* Hg1 K2 Sn1 Te4 (#121): GGA-PBEsol formation energy -0.55 eV/atom
* Ba2 Na1 O1 Sb1 (#123): r²SCAN formation energy -1.75 eV/atom